Calculated properties

* Pb$_{2}$CdO$_{2}$F$_{2}$ in C2/m: r2SCAN+rVV10 shifted to the HSE06 gap RI at 589 nm (11° from the c axis) 2.06, refractive index along the b axis at 589 nm 2.15, refractive index at 589 nm in a direction 17° from the a axis 2.18